Within GGA-PBEsol, ordered Mg0.25Cd0.75Po (P-43m, no. 215) is found to have a polycrystalline longitudinal sound velocity of 2.679 km/s, a S-wave velocity of the polycrystalline material of 1.233 km/s and an elastic Debye temperature θD of 123.9 K.
Mn2Co3PtNi2 (Pmm2, no. 25) was studied in GGA-PBEsol, where its polycrystalline longitudinal sound velocity equals 5.997 km/s, its S-wave velocity of the polycrystalline material equals 3.334 km/s and its elastic Debye temperature θD equals 495.4 K.
Within GGA-PBEsol, Ba4CoCuSi6 (Fmm2, no. 42) is found to have a polycrystalline longitudinal sound velocity of 4.755 km/s, a S-wave velocity of the polycrystalline material of 2.756 km/s and an elastic Debye temperature θD of 315.5 K.
Al2Ti2O7 (Fd-3m, no. 227) was studied in rigid-ion Morse (force field), where its polycrystalline longitudinal sound velocity equals 9.097 km/s, its S-wave velocity of the polycrystalline material equals 4.724 km/s and its elastic Debye temperature θD equals 730.4 K.
Within PET-OMAD-S (machine-learned potential), YPt7 (Fm-3m, no. 225) is found to have a polycrystalline longitudinal sound velocity of 3.989 km/s, a S-wave velocity of the polycrystalline material of 1.908 km/s and an elastic Debye temperature θD of 254.5 K.
Zn2In2GaGe (P-1, no. 2) (P-1 chemical order, 67% hetero-pairs) was studied in GGA-PBEsol, where its polycrystalline longitudinal sound velocity equals 3.398 km/s, its S-wave velocity of the polycrystalline material equals 1.547 km/s and its elastic Debye temperature θD equals 193.0 K.
Within PET-OMat-S (machine-learned potential), LaNi4Ag (F-43m, no. 216) (cell parameters taken from LaPt4Ag) is found to have a polycrystalline longitudinal sound velocity of 2.160 km/s, a S-wave velocity of the polycrystalline material of 0.977 km/s and an elastic Debye temperature θD of 123.2 K.
NbW2 (Fd-3m, no. 227) was studied in PET-OMAD-S (machine-learned potential), where its polycrystalline longitudinal sound velocity equals 4.940 km/s, its S-wave velocity of the polycrystalline material equals 2.429 km/s and its elastic Debye temperature θD equals 315.1 K.
Ti3ZrO (Pm-3m, no. 221) was studied in MACE-MPA-0 (machine-learned potential), where its polycrystalline longitudinal sound velocity equals 5.951 km/s, its S-wave velocity of the polycrystalline material equals 2.922 km/s and its elastic Debye temperature θD equals 393.9 K.
Ni3Co2 (Cmmm, no. 65) (cell parameters taken from Rh3Co2) was studied in GGA-PBEsol, where its polycrystalline longitudinal sound velocity equals 4.203 km/s, its S-wave velocity of the polycrystalline material equals 2.184 km/s and its elastic Debye temperature θD equals 313.9 K.
Within PET-OMat-S (machine-learned potential), Mn3Pt (Pm-3n, no. 223) (remark: not the ground state) is found to have a polycrystalline longitudinal sound velocity of 6.012 km/s, a S-wave velocity of the polycrystalline material of 2.033 km/s and an elastic Debye temperature θD of 288.4 K.
Within MEAM (force field), B1 titanium carbide is found to have a polycrystalline longitudinal sound velocity of 9.904 km/s, a S-wave velocity of the polycrystalline material of 5.835 km/s and an elastic Debye temperature θD of 871.1 K. In the lab, it shows a longitudinal speed of sound of 10.03 km/s (298 K), a transverse speed of sound of 6.1 km/s (ceramic, 96% dense, pulse-echo ultrasonic) and a Debye temperature of 845 K (calorimetric, per gram-atom basis, average or preferred value, low-temperature heat capacity).
Hf4GaSe8 (F-43m, no. 216) was studied in SevenNet-0 (machine-learned potential), where its polycrystalline longitudinal sound velocity equals 2.614 km/s, its S-wave velocity of the polycrystalline material equals 1.220 km/s and its elastic Debye temperature θD equals 139.1 K.
CsBH2F2 (P-4m2, no. 115) (Pmm2 chemical order, 67% hetero-pairs) was studied in GGA-PBEsol, where its polycrystalline longitudinal sound velocity equals 2.664 km/s, its S-wave velocity of the polycrystalline material equals 1.385 km/s and its elastic Debye temperature θD equals 179.2 K.
Within SevenNet-0 (machine-learned potential), Cr3In (Pm-3n, no. 223) (remark: doubtful: the cell is unstable against strain in DFT) is found to have a polycrystalline longitudinal sound velocity of 5.364 km/s, a S-wave velocity of the polycrystalline material of 2.127 km/s and an elastic Debye temperature θD of 298.0 K.
Within PET-OMAD-S (machine-learned potential), fluorite-type AuIn2 is found to have a polycrystalline longitudinal sound velocity of 2.946 km/s, a S-wave velocity of the polycrystalline material of 1.226 km/s and an elastic Debye temperature θD of 144.6 K. Measurements on AuIn2 (Fm-3m) find a Debye temperature of 187 K (CaF2 type, calorimetric, from 1.4-4.2 K heat capacity, low-temperature calorimetry).
Within GGA-PBEsol, YIn3N4 (Pm-3m, no. 221) (cell parameters taken from ScIn3N4) is found to have a polycrystalline longitudinal sound velocity of 6.898 km/s, a S-wave velocity of the polycrystalline material of 3.889 km/s and an elastic Debye temperature θD of 559.4 K.
ZnMnO2F2 (Cmmm, no. 65) was studied in rVV10, where its polycrystalline longitudinal sound velocity equals 5.875 km/s, its S-wave velocity of the polycrystalline material equals 2.936 km/s and its elastic Debye temperature θD equals 435.4 K.
PbIn2O4 (Fd-3m, no. 227) was studied in MACE-MPA-0 (machine-learned potential), where its polycrystalline longitudinal sound velocity equals 4.206 km/s, its S-wave velocity of the polycrystalline material equals 1.636 km/s and its elastic Debye temperature θD equals 219.0 K.
Within PET-OMat-S (machine-learned potential), elpasolite cesium sodium indium chloride is found to have a polycrystalline longitudinal sound velocity of 3.117 km/s, a S-wave velocity of the polycrystalline material of 1.776 km/s and an elastic Debye temperature θD of 186.9 K.
L12 NbRu3 (Pm-3m, no. 221) was studied in MACE-MPA-0 (machine-learned potential), where its polycrystalline longitudinal sound velocity equals 5.893 km/s, its S-wave velocity of the polycrystalline material equals 3.002 km/s and its elastic Debye temperature θD equals 405.4 K.
palladium (Fm-3m, no. 225) was studied in EAM (force field), where its polycrystalline longitudinal sound velocity equals 4.659 km/s, its S-wave velocity of the polycrystalline material equals 2.028 km/s and its elastic Debye temperature θD equals 278.2 K. In experiments on it, the longitudinal speed of sound is 4.57 km/s (ultrasonic), the transverse speed of sound is 1900 m/s (fcc) and the Debye temperature is 275 K.
Pt7Si (Fm-3m, no. 225) was studied in PET-OMAD-S (machine-learned potential), where its polycrystalline longitudinal sound velocity equals 4.034 km/s, its S-wave velocity of the polycrystalline material equals 1.591 km/s and its elastic Debye temperature θD equals 219.0 K.
Within r²SCAN, MnCd2 (P4/mmm, no. 123) (remark: not the ground state) is found to have a polycrystalline longitudinal sound velocity of 3.620 km/s, a S-wave velocity of the polycrystalline material of 1.984 km/s and an elastic Debye temperature θD of 232.9 K.
Fe2Pd3Ni3 (Pmmm) was studied in HSE (remark: doubtful: it relaxed to a cell whose proportions differ from the given one's by over 8%), where its polycrystalline longitudinal sound velocity equals 4.964 km/s, its S-wave velocity of the polycrystalline material equals 2.618 km/s and its elastic Debye temperature θD equals 367.3 K.
Within r²SCAN, FeIr3Ni2 (Cmmm, no. 65) is found to have a polycrystalline longitudinal sound velocity of 5.197 km/s, a S-wave velocity of the polycrystalline material of 2.795 km/s and an elastic Debye temperature θD of 398.2 K.
MnFe3PdPt5 (Pmm2) was studied in r²SCAN (remark: not the ground state), where its polycrystalline longitudinal sound velocity equals 4.516 km/s, its S-wave velocity of the polycrystalline material equals 2.240 km/s and its elastic Debye temperature θD equals 307.3 K.
Within PET-MAD-S 1.6+D3(BJ) (machine-learned potential), Cs2NaSbBr6 (Fm-3m, no. 225) is found to have a polycrystalline longitudinal sound velocity of 2.769 km/s, a S-wave velocity of the polycrystalline material of 1.556 km/s and an elastic Debye temperature θD of 156.6 K.
PuSn3 (Pm-3m, no. 221) was studied in MACE-MPA-0 (machine-learned potential) (remark: not the ground state), where its polycrystalline longitudinal sound velocity equals 3.495 km/s, its S-wave velocity of the polycrystalline material equals 1.814 km/s and its elastic Debye temperature θD equals 205.2 K.
K2HfRuO6 (Fm-3m, no. 225) was studied in MACE-MPA-0 (machine-learned potential), where its polycrystalline longitudinal sound velocity equals 6.744 km/s, its S-wave velocity of the polycrystalline material equals 3.798 km/s and its elastic Debye temperature θD equals 533.5 K.
yttrium monoselenide (F-43m, no. 216) was studied in r²SCAN, where its polycrystalline longitudinal sound velocity equals 3.947 km/s, its S-wave velocity of the polycrystalline material equals 1.439 km/s and its elastic Debye temperature θD equals 152.6 K.
PdPtB (Fdd2, no. 43) was studied in GGA-PBEsol, where its polycrystalline longitudinal sound velocity equals 4.573 km/s, its S-wave velocity of the polycrystalline material equals 1.862 km/s and its elastic Debye temperature θD equals 269.3 K.